Calculated properties

| Compound | Space group | System | Functional | Remark | Result |
|---|---|---|---|---|---|
| gaseous TiCpBr2 | - | name: dibromo(cyclopentadienyl)titanium | G0W0@ωB97X-D3(BJ)//ωB97X-D3(BJ) | not checked against measurements | binding energy of occupied level 13 counted down from the HOMO, degenerate levels counted once 18.4 eV; binding energy of occupied level 14 counted down from the HOMO, degenerate levels counted once 18.9 eV; binding energy of occupied level 15 counted down from the HOMO, degenerate levels counted once 23.2 eV; binding energy of occupied level 16 counted down from the HOMO, degenerate levels counted once 23.4 eV; binding energy of occupied level 17 counted down from the HOMO, degenerate levels counted once 27.9 eV |
| monoclinic Hf0.5Zr0.5O2, space group P21/c, doped with potassium (6.25% of cation sites) and containing 4.69% compensating oxygen vacancies | - | zero stress, one Hf15Zr15K2O61 special quasirandom structure (SQS) | HSE06 on r²SCAN+rVV10 geometries | not checked against measurements; a more distorted form of the stress-free polar phase is lower | energy referenced to the polar Pca21 structure -52.9 meV per formula unit |
| corundum (Al2O3) | - | Hf-on-Al substitution paired with a Zn-on-Al substitution, charge +1, spin 1/2, about C1 symmetry, nucleus: O with 3 Al at 1.82 to 1.94 Å and 1 Zn at 1.92 Å, 3.09 Å from the atom with the most spin | HSE | HSE06, which gave the structure, may spread the hole too far | l = 1 component of the spin population in the atom's PAW sphere 0.059 electrons |
| bare Cu(111) surface | - | C atom (bonded to 4 C; one of 2 alike) of intact adsorbed 2,2,6,6-tetramethyl-3,5-heptanedione (enol), adsorption density 0.67 nm⁻² | r²SCAN on r²SCAN+rVV10 geometries | - | initial-state Bader charge of C (no core hole) 0.09 e; QTAIM charge of C in the presence of the core hole, including the hole's charge -0.99 e; ΔN_Bader of the adsorbate (core-hole state minus ground state, overestimates charge transfer) 0.43; highest minus lowest initial-state C 1s core-level shift (CLS) among like atoms 0.17 eV |
| reaction Hf(N(CH3)2)2* + H* → Hf(N(CH3)2)* + HN(CH3)2* on Hf/N-terminated HfN(100) | - | - | RPBE//rev-vdW-DF2 | this method puts whole depositions too far uphill | reaction energy relative to isolated adsorbed species, without coadsorbate interactions 1.65 eV |
| reaction Al(N(CH3)2)3* → Al(N(CH3)2)2* + N(CH3)2* on Al-terminated θ-CuAl2(001) precovered with 2.2 dmap per nm² | - | 1.83 nm² cell, dmap: 1-dimethylamino-2-propoxide | harmonic transition-state theory on r²SCAN+rVV10//rev-vdW-DF2 | the same calculation in rev-vdW-DF2 missed its lab check on clean surfaces' barriers; the layer rearranges into a higher form than its reference, and a lower one may exist; the surface itself rearranges; may be too fast, as any rise to the separated fragments isn't counted | log10(k_1/s⁻¹), forward step, T = 200 °C -4.1; log10(k_1/s⁻¹), forward step, T = 300 °C -1.1; log10(k_1/s⁻¹), forward step, T = 400 °C 0.9 |
| amorphous In-Ga-O with In:Ga = 2:1 | - | O atom (bonded to 2 In and 1 Ga; 3.19 Å from the defect) at an O vacancy holding two H (charge +2; as one H on metal and a hydroxyl; the missing O was bonded to 2 In and 2 Ga; nearest metals Ga at 1.9 Å, In at 2.2 Å, In at 2.3 Å, Ga at 3.3 Å and Ga at 3.5 Å) | HSE06 on r²SCAN geometries | such values missed their lab check; a learned potential made the glass | NQCC C_Q for ¹⁷O 4.08 MHz |
| β-Si3N4(0001) with OH and NH coverages of 6.0 and 6.0 nm⁻² | - | etch step (*N)2(*NH)SiF + HF(g) → (*N)(*NH)SiF2 + *NH (HF breaking the Si-N back bond (to *N), with a neighbouring group of the surface as the proton's relay), supercell cross-section 1.50 nm² | transition-state theory on HSE06-D3(BJ)//r²SCAN+rVV10 with a CCSD(T) cluster correction | r2SCAN+rVV10 missed its lab check on barriers; a higher saddle may lie on the way; a lower path may exist; the surface is metastable, as it has a lower form | log₁₀ of the barrier-crossing rate (s⁻¹ per free site) from the gas phase at 25 °C and 1 Torr -28.7; log₁₀ of the barrier-crossing rate (s⁻¹ per free site) from the gas phase at 250 °C and 1 Torr -15.2; log₁₀ of the barrier-crossing rate (s⁻¹ per free site) from the gas phase at 600 °C and 1 Torr -8.0; log10 k (k in s⁻¹, reaction from the adsorbed state, 25 °C) -26.7; log10 k (k in s⁻¹, reaction from the adsorbed state, 250 °C) -9.8; log10 k (k in s⁻¹, reaction from the adsorbed state, 600 °C) -0.8 |
| amorphous Ti35Al15N50 with one Ti atom replaced by B | - | sample mean, one value per site | r²SCAN | not checked against measurements; a learned potential made the glass; some hops don't start from their lowest state; only 2 sites gave a value; sites were chosen for an easy hop of the host's atom | activation barrier for a jump into an adjacent vacant Ti site 0.84 eV |
| rhombohedral BaTiO3 | - | Ce-on-Ti substitution, chemical potentials referenced to the elemental phases | r²SCAN with HSE06 band edges | not checked against measurements | defect formation energy E^f for a mid-gap Fermi level 0.51 eV; defect charge state q (E_F at midgap) 0.00 e |
| bare Si0.5Ge0.5(100) in the p(2×2) buckled-dimer reconstruction | - | surface Si atom (bonded to 2 Si and Ge, and to O of the adsorbate; 0.7 Å below the adsorbate-free surface's top heavy atom) beside intact adsorbed EtOH, adsorption density 0.82 nm⁻² | HSE06 ΔSCF on r²SCAN+rVV10 geometries | one random arrangement of the alloy | Si 2p3/2 core ionization energy (relative to the vacuum level of the surface with no adsorbate, calibrated using one experimental peak) 105.10 eV; XPS chemical shift of Si 2p3/2 from the substrate component 0.88 eV |
| aqueous In(OH)2(H2O)-AsH2 + HF reaction (In–As cleavage, InAs cluster model) | - | 1 more explicit water molecule(s), etchant 1 M, mechanism in which the metal first takes up the new group | ωB97M-V/SMD//B3LYP-D4 | this method missed its lab check; the change with temperature is unreliable; the metal has fewer neighbors than in many solids, so may react far more easily than its film; the metal may hold too few waters; ωB97M-V's barriers on metals are below measured ones | Gibbs free energy of activation ΔG‡ at 80 °C for the greatest climb from the reactants or any previously reached minimum 104.0 kJ mol⁻¹; log₁₀(k_TST/s⁻¹) per bond (80 °C, [etchant] = 1 M) -2.5 |
| gaseous GeH2(CO) | - | name: carbonyldihydridogermanium | G0W0@ωB97X-D3(BJ)//ωB97X-D3(BJ) | - | binding energy of occupied level 1 counted down from the HOMO, degenerate levels counted once 9.0 eV; binding energy of occupied level 2 counted down from the HOMO, degenerate levels counted once 11.5 eV; binding energy of occupied level 3 counted down from the HOMO, degenerate levels counted once 13.9 eV; binding energy of occupied level 4 counted down from the HOMO, degenerate levels counted once 17.3 eV; binding energy of occupied level 5 counted down from the HOMO, degenerate levels counted once 18.6 eV |
| elementary step HCN* → CN* + H* on the Al/Cu-terminated η2-CuAl(001) surface, with cell axes ordered b < c < a | - | - | r²SCAN+rVV10//rev-vdW-DF2 | the same calculation in rev-vdW-DF2 missed its lab check | energy barrier for the surface reaction from the adsorbed initial state 0.67 eV; transition-state energy relative to the gas-phase reactant -0.68 eV |
| H-terminated Ge(100)-(2×1), one H per dimer atom, after substituting Cl for 4.7 H per nm² | - | removal of one surface atom as GeCl(g), 1.28 nm^2 surface supercell | r²SCAN+rVV10 | not checked against measurements; an upper bound | ΔE_rem (minimum over sites found, any ligands supplied by the surface) 4.80 eV |
| amorphous form of HfOF2 | - | reaction HfI* + F* + HI(g) → HfI2* + HF(g) at a top Hf atom (originally bonded to 6 F), 1.39 nm^2 surface supercell | ωB97M-V//r²SCAN+rVV10 | not checked against measurements; a state may be metastable; one site of one small amorphous model | ΔE of ligand uptake 0.36 eV |
| tetragonal (P42/nmc) Hf0.5Zr0.5O2 with N on 3.12% of the anion sites and compensating vacancies on 1.56% of the O sites | - | clamped to the polar phase's (111) plane at -2% biaxial strain, in its own lowest orientation, one quasi-random Hf16Zr16O61N2 cell | r²SCAN | the same calculation in r2SCAN+rVV10 missed its lab check; the tetragonal cell is distorted, and is tetragonal only on average; linear only in small fields; functionals disagree widely | mean static dielectric constant at fixed strain 19.9; out-of-plane static permittivity at fixed strain, fourfold axis about 55° from the film normal 15.6; lowest principal static κ at fixed strain 15.4; intermediate principal low-frequency dielectric constant at constant strain, ionic plus electronic 16.0; largest principal static relative permittivity ε^S 28.4 |
| MoC | P-6m2 | dissolved Ag, rich limits set by the pure elements or spontaneous vacancies, ignoring other compounds | PBEsol on r²SCAN geometries | the same calculation in r2SCAN missed its lab check; this route is in doubt | activation energy for C-vacancy-mediated diffusion at equilibrium under Mo-rich conditions, referenced to the most stable site 7.01 eV; activation energy for C-vacancy-mediated diffusion at equilibrium under C-rich conditions, referenced to the most stable site 8.36 eV |
| ligand-exchange reaction [Cu(H2O)4]⁺ + C10H8N2 → [Cu(C10H8N2)(H2O)2]⁺ + 2 H2O in aqueous solution | - | ligand, in any protonation state: 2,2′-bipyridine | ωB97M-V/C-PCM//B3LYP-D4 with no outer waters | the same calculation in ωB97M-V/SMD missed its lab check | log K for binding at 25 °C 11.2 |
| ordered Ga0.875Al0.125As | F-43m, cubic | Fe-on-Ga substitution, ordered alloy, Wyckoff 24g, coordinated by 4 As at an average 2.46 Å, chemical potentials set to the elemental phases (all Δμ = 0) | r²SCAN with HSE06 band edges | not checked against measurements | defect formation energy E^f for a mid-gap Fermi level 1.61 eV; defect charge state q (E_F at midgap) -1 e |
| gaseous AsH2(hmds)⁻ | - | doublet, in loosely held pieces, anion of: (bis(trimethylsilyl)amino)arsine | ωB97X-D3(BJ) | - | charge on the As atom from Hirshfeld population analysis (HPA) -0.09 e; spin population (Hirshfeld) of the arsenic atom 0.71 |
| amorphous In-Ga-O with In:Ga = 1:2 | - | In atom (bonded to 6 O at 2.02 to 2.50 Å), quenched structure 7, no defects | r²SCAN with semicore states | such values missed their lab check, which had only other elements; a learned potential made the glass | ¹¹⁵In quadrupolar coupling constant C_Q 320 MHz |
| added helium atom in amorphous Ta4N5 | - | in one cell, at the highest saddle of the easiest endless path, with nearby atoms N 1.88, N 1.88, N 1.90, Ta 1.98, Ta 2.44, Ta 2.48 Å away, without zero-point energy | PBEsol on rescaled r²SCAN geometries | not checked against measurements; for H in metallic glasses such barriers are mostly above the measured ones; a learned potential made the glass | apparent activation energy of He permeation per atom, gas-phase reference 3.38 eV; activation energy for diffusion Q_d 2.79 eV |
| ordered ZnSe0.25S0.75 | P-43m, cubic | Re-on-Zn substitution, chemically ordered alloy | HSE | - | closest rhenium–sulfur distance, charge state +3 2.23 Å; distance of the Re atom from the lattice site, charge +3 0.02 Å; closest rhenium–sulfur distance, charge state +2 2.25 Å; distance of the Re atom from the lattice site, charge +2 0.04 Å; closest rhenium–sulfur distance, charge state +1 2.28 Å; distance of the Re atom from the lattice site, charge +1 0.02 Å |